{"compound": "Ge1 Mn1 Ni1 O4", "space_group": "Imma, orthorhombic", "method": "PBE+U", "cell volume per atom [A^3/atom]": 11}
{"compound": "Cr2 O1 Se1", "space_group": "P-4m2, tetragonal", "system": "spins alternating (100) planes", "method": "LDA", "ρ_calc [g cm⁻³]": 5.683, "mean nearest-neighbour distance [Å]": 2.015}